We ran r2SCAN+rVV10 on CuMnCaP2 (space group P3m1) and found that its density is 4.09 g/cm³, its energy above competing phases is 37 meV/atom, its cohesive energy is 4.18 eV/atom and its states at Fermi level is 0.44 per eV per atom.
We ran r2SCAN+rVV10 on the (111) surface of RhCeAs (space group Pnma) and found that its surface energy is 1.5 J/m².
We ran GGA-PBE on the (311) surface of MgCu2-type Os2Ce and found that its surface energy is 2.0 J/m².
We ran r²SCAN on Rb2Mg3O4 (space group Ibam) and found that its energy of formation is -2.3 eV per atom.
When ThMg (space group Pm-3m) is calculated with r²SCAN, the energy of formation is 0.1 eV per atom.
When RhLaSi (space group P213) is calculated with r2SCAN, with faces that a learned potential relaxed and DFT didn't, the formation energy of a 5 nm particle, from slabs that a learned potential relaxed and DFT didn't is -0.789 eV per atom.
When InNaSe2 (space group R-3m) is calculated with HSE, the theoretical band gap is 1.8 eV.
When BaRh (space group Cmcm) is calculated with r²SCAN, the volume is 30 Å³ per atom.